Computed values

compound  space group  case  functional  remark  E_seg per Bi atom (bulk → relaxed cleavage surface, negative values weaken cohesion) [eV]  change in relaxed work of separation ΔW_sep/W_sep,0 relative to the pure crystal [%]  relaxed work of separation W_sep (both surfaces combined) [J/m2]
cubic Si  Fd-3m  cleavage along a (100) plane doped with Bi at Si sites, Bi areal density 1.69 nm⁻², i.e. 1 per 4 in-plane primitive cells, uncharged cell, interlayer spacing 1.36 Å at the cut  r2SCAN+rVV10 on r2SCAN geometries  not checked against measurements  -2.51  -21.2  2.52